First-principles data

ωB97M-V//ωB97X-D3(BJ) gives the gas-phase dissociative ionization e⁻ + IrMe(CO)3 → Ir(CO)3⁺ + CH3 + 2 e⁻ (remark: not checked against measurements) a thermodynamic threshold (T = 0 K) of 10.40 eV.
r²SCAN-D4//ωB97X-D3(BJ) predicts that the gas-phase dissociative electron attachment e⁻ + AsH2(NEtMe) → AsH2 + NEtMe⁻ (remark: not checked against measurements) has a thermodynamic threshold (T = 0 K) of 1.48 eV.
r²SCAN-D4//ωB97X-D3(BJ) predicts that the gas-phase ion-pair formation e⁻ + GaMeCl2 → GaCl2⁻ + CH3⁺ + e⁻ (remark: not checked against measurements) has a thermodynamic threshold (T = 0 K) of 10.17 eV.
CCSD(T)//ωB97X-D3(BJ) gives the gas-phase dissociative electron attachment e⁻ + AlMe3(NHMe2) → AlMe2(NHMe2) + CH3⁻ (remark: not checked against measurements) a thermodynamic threshold (T = 0 K) of 3.62 eV.
PBE0-D3(BJ)//ωB97X-D3(BJ) predicts that the gas-phase dissociative electron attachment e⁻ + Mo(NtBu)F2 → MoF2⁻ + NtBu (remark: not checked against measurements; a ground state's spin is unsure) has a thermodynamic threshold (T = 0 K) of 3.38 eV.
B2GP-PLYP-D3(BJ)//ωB97X-D3(BJ) gives the gas-phase ion-pair formation e⁻ + EtCOOH → C2H5⁺ + HOCO⁻ + e⁻ (parent molecule: propionic acid) (remark: not checked against measurements) a thermodynamic threshold (T = 0 K) of 10.61 eV.
CCSD(T)//ωB97X-D3(BJ) gives the reaction SiHClI$_2$(g) + e⁻ → SiClI$_2$⁺(g) + H⁻(g) + e⁻ (remark: not checked against measurements) a thermodynamic threshold (T = 0 K) of 10.30 eV.
ωB97M-V//ωB97X-D3(BJ) predicts that dissociative electron ionisation of an isolated YOBr molecule into YBr⁺, atomic oxygen and 2 outgoing electrons (remark: not checked against measurements) has a thermodynamic threshold (T = 0 K) of 13.15 eV.
CCSD(T)//ωB97X-D3(BJ) predicts that the reaction RuFCl2(g) + e⁻ → RuCl2⁺(g) + F(g) + 2e⁻ (remark: not checked against measurements) has a thermodynamic threshold (T = 0 K) of 13.04 eV.
r²SCAN-D4//ωB97X-D3(BJ) predicts that the gas-phase dissociative ionization e⁻ + MoCl4(PMe3)2 → MoCl3(PMe3)2⁺ + Cl + 2 e⁻ (remark: not checked against measurements) has a thermodynamic threshold (T = 0 K) of 9.18 eV.
CCSD(T)//ωB97X-D3(BJ) gives the gas-phase dissociative electron attachment e⁻ + Te(iPr) → Te⁻ + iPr (remark: not checked against measurements; a structure keeps a stray imaginary mode) a thermodynamic threshold (T = 0 K) of 0.18 eV.
r²SCAN-D4//ωB97X-D3(BJ) gives the gas-phase dissociative electron attachment e⁻ + TaCl4(dmp) → TaCl4 + dmp⁻ (dmp: 3-dimethylaminopropyl) (remark: not checked against measurements) a thermodynamic threshold (T = 0 K) of 3.15 eV.
B2GP-PLYP-D3(BJ)//ωB97X-D3(BJ) gives the gas-phase dissociative electron attachment e⁻ + GeMeCl → GeMe⁻ + Cl (remark: not checked against measurements) a thermodynamic threshold (T = 0 K) of 3.39 eV.
ωB97M-V//ωB97X-D3(BJ) predicts that dissociative electron ionisation of an isolated TiCl$_4$(NH$_3$) molecule into TiCl$_3$(NH$_3$)⁺, atomic chlorine and 2 outgoing electrons (remark: not checked against measurements) has a thermodynamic threshold (T = 0 K) of 10.59 eV.
r²SCAN-D4//ωB97X-D3(BJ) predicts that the gas-phase dissociative electron attachment e⁻ + AlMe3(NH3) → AlMe3⁻ + NH3 (remark: not checked against measurements) has a thermodynamic threshold (T = 0 K) of 0.95 eV.
B2GP-PLYP-D3(BJ)//ωB97X-D3(BJ) predicts that the gas-phase dissociative electron attachment e⁻ + Htfac → CH3C(O)CHC(CF2)OH⁻ + F (parent molecule: trifluoroacetylacetone (enol)) (remark: not checked against measurements) has a thermodynamic threshold (T = 0 K) of 2.78 eV.
PBE0-D3(BJ)//ωB97X-D3(BJ) gives dissociative electron ionisation of isolated ZrF$_3$(OH) (products: ZrF$_3$, OH⁺, 2 e⁻) (remark: not checked against measurements) a thermodynamic threshold (T = 0 K) of 18.35 eV.
ωB97M-V//ωB97X-D3(BJ) gives the gas-phase dissociative electron attachment e⁻ + MoCl4(OMe) → MoCl3(OMe) + Cl⁻ (remark: not checked against measurements) a thermodynamic threshold (T = 0 K) of -1.35 eV.
B2GP-PLYP-D3(BJ)//ωB97X-D3(BJ) gives the ionizing collision of an electron with a free GeH$_3$(NH$_2$) molecule producing GeH$_2$(NH$_2$) + H⁺ + 2e (remark: not checked against measurements) a thermodynamic threshold (T = 0 K) of 16.95 eV.
r²SCAN-D4//ωB97X-D3(BJ) predicts that the gas-phase dissociative electron attachment e⁻ + SeMe → Se + CH3⁻ (remark: not checked against measurements) has a thermodynamic threshold (T = 0 K) of 2.75 eV.
ωB97M-V//ωB97X-D3(BJ) gives the gas-phase dissociative electron attachment e⁻ + Zn(iPr)2 → Zn(iPr)⁻ + iPr (remark: not checked against measurements) a thermodynamic threshold (T = 0 K) of 1.72 eV.
PBE0-D3(BJ)//ωB97X-D3(BJ) predicts that Br atom elimination from SnHBr upon gas-phase electron capture to leave the SnH⁻ anion (remark: not checked against measurements) has a thermodynamic threshold (T = 0 K) of 2.13 eV.
B2GP-PLYP-D3(BJ)//ωB97X-D3(BJ) gives the gas-phase dissociative electron attachment e⁻ + MoF → Mo⁻ + F (remark: not checked against measurements) a thermodynamic threshold (T = 0 K) of 4.27 eV.
r²SCAN-D4//ωB97X-D3(BJ) predicts that the gas-phase dissociative ionization e⁻ + B(CH2Ph)Cl2 → BCl2 + CH2Ph⁺ + 2 e⁻ (remark: not checked against measurements) has a thermodynamic threshold (T = 0 K) of 10.90 eV.
PBE0-D3(BJ)//ωB97X-D3(BJ) predicts that the reaction HNO$_3$(g) + e⁻ → HONO⁺(g) + O⁻(g) + e⁻ (parent molecule: nitric acid) (remark: not checked against measurements) has a thermodynamic threshold (T = 0 K) of 12.63 eV.
ωB97M-V//ωB97X-D3(BJ) gives the gas-phase dissociative ionization e⁻ + Ru(C4H6)(CO)2 → Ru(C4H6)(CO)⁺ + CO + 2 e⁻ (ligand: butadiene) (remark: not checked against measurements; far from the other functionals) a thermodynamic threshold (T = 0 K) of 8.65 eV.
PBE0-D3(BJ)//ωB97X-D3(BJ) gives the ionizing collision of an electron with a free CuClBr molecule producing CuCl + Br⁺ + 2e (remark: not checked against measurements; the double hybrid and the other functionals disagree) a thermodynamic threshold (T = 0 K) of 14.08 eV.
PBE0-D3(BJ)//ωB97X-D3(BJ) predicts that the CF$_2$ + F⁻ channel of DEA to gaseous CF$_3$ (remark: not checked against measurements) has a thermodynamic threshold (T = 0 K) of 0.64 eV.
r²SCAN-D4//ωB97X-D3(BJ) gives the gas-phase ion-pair formation e⁻ + TeH(SH) → Te(SH)⁺ + H⁻ + e⁻ (remark: not checked against measurements; a ground state's spin is unsure) a thermodynamic threshold (T = 0 K) of 10.27 eV.
ωB97M-V//ωB97X-D3(BJ) predicts that the gas-phase dissociative ionization e⁻ + AlMe(nPr) → Al(nPr)⁺ + CH3 + 2 e⁻ (remark: not checked against measurements) has a thermodynamic threshold (T = 0 K) of 9.10 eV.
CCSD(T)//ωB97X-D3(BJ) gives the HONH + H⁻ channel of DEA to gaseous NH$_2$OH (parent molecule: hydroxylamine) (remark: not checked against measurements) a thermodynamic threshold (T = 0 K) of 2.86 eV.
ωB97M-V//ωB97X-D3(BJ) predicts that the gas-phase DEA reaction e⁻ + Mn2(CO)10 → Mn(CO)5⁻ + Mn(CO)5 (remark: not checked against measurements) has a thermodynamic threshold (T = 0 K) of -0.61 eV.